| Compound | System | Theory | Remark | Result |
|---|---|---|---|---|
| α-Al2O3 | Ru_i defect, overall spin moment 1 μB when the defect charge is +3, 0 μB when it is +2, metastable arrangement when it is +3 | HISS | such barriers missed their lab check, and real ones can be far lower | hole capture barrier from Marcus theory (initial charge state +2) 0.28 eV |
| the aqueous equilibrium [Ce(H2PO4)(H2O)7]²⁺ + H2O ⇌ [Ce(HPO4)(H2O)8]⁺ + H⁺ | ligand, in any protonation state: phosphate | LC-ωPBE-D3(BJ)/SMD//B3LYP-D4 with no outer waters and a literature proton hydration energy | the same calculation in ωB97M-V/SMD missed its lab check; the method's mean absolute error on like measurements is 4.1 log units | acidity constant pK_a at 25 °C 5.7 |
| amorphous InGaZnO4 of low density (5.24 g/cm³) | O atom (bonded to 2 In and 1 Ga at 1.82 to 2.15 Å), defect-free, quenched sample 5 | DFT-r2SCAN | such values missed their lab check; a learned potential made the glass | ¹⁷O QCC (C_Q) 4.07 MHz; asymmetry parameter of the nuclear quadrupole interaction 0.31 |
| H2O* + O* → 2 OH* on the Al-terminated RuAl(100) surface | - | harmonic transition-state theory on RPBE//rev-vdW-DF2 | no saddle, as the path falls straight to the products | log10(kf/s⁻¹) at 200 °C, per site at unit coverages 12.9; log10(kf/s⁻¹) at 300 °C, per site at unit coverages 12.9; log10(kf/s⁻¹) at 400 °C, per site at unit coverages 13.0; log10 of the reverse rate coefficient in s⁻¹ per surface site at 300 °C, for unit coverages of the reacting species 4.9 |